Simulation summary

We ran rev-vdW-DF2 on an ordered monolayer of the phosphonic acid C11H25O4P (R-PO(OH)2 → RPO3H* + H*, R = 11-hydroxyundecyl, H* on a surface anion) on bare SnO2(110) in the rutile structure (grafting density 2.33 molecules/nm², 1 per simulation cell) (remark: this kind of calculation missed its lab check; sensitive to the slab's thickness; such changes were mostly too negative; protons moved, so the layer isn't quite the equation's product) and found that its vacuum level shift ΔE_vac on coating, excluding band bending is -1.24 eV.
We ran r2SCAN+rVV10 on rev-vdW-DF2 geometries on an ordered monolayer of the thiol C7H8S (R-SH → RS* + ½ H2, R = benzyl) on clean Mo(110) (grafting density 4.09 molecules/nm², 2 per simulation cell) (remark: this kind of calculation missed its lab check; such changes were mostly too negative) and found that its Φ_coated − Φ_uncoated is -1.52 eV.
We ran rev-vdW-DF2 on an ordered monolayer of the sulfonic acid C6H6O3S (R-SO3H → RSO3* + ½ H2, R = phenyl) on bare Rh(111) (4.6 molecules per nm², 2 per cell) (remark: this kind of calculation missed its lab check; such changes were mostly too negative) and found that its Φ_coated − Φ_uncoated is -2.78 eV.
We ran rev-vdW-DF2 on an ordered monolayer of the phosphonic acid C12H11O3P (R-PO(OH)2 → RPO3H* + H*, R = biphenyl-4-yl, H* on a surface anion) on clean AlN(10-10) surface (grafting density 4.32 molecules/nm², 2 per simulation cell) (remark: this kind of calculation missed its lab check; such changes were mostly too negative; protons moved, so the layer isn't quite the equation's product; the molecules pull a cation off the surface, and may etch it) and found that its vacuum level shift ΔE_vac on coating, excluding band bending is -1.46 eV.
When an ordered monolayer of the amine C4H11N (R-NH2 → RNH2*, R = butyl) on bare TiO2(110) in the rutile structure (grafting density 3.49 molecules/nm², 2 per simulation cell) is calculated with r2SCAN+rVV10 on rev-vdW-DF2 geometries (remark: this kind of calculation missed its lab check; sensitive to the slab's thickness; such changes were mostly too negative), the vacuum level shift ΔE_vac on coating, excluding band bending is -2.10 eV.
We ran BEEF-vdW on rev-vdW-DF2 geometries on an ordered monolayer of the amine C10H6F17N (R-NH2 → RNH2*, R = 1H,1H,2H,2H-perfluorodecyl) on bare wurtzite ZnO(10-10) (2.39 molecules per nm², 2 per cell) (remark: this kind of calculation missed its lab check; such changes were mostly too negative) and found that its vacuum level shift ΔE_vac on coating, excluding band bending is -1.13 eV.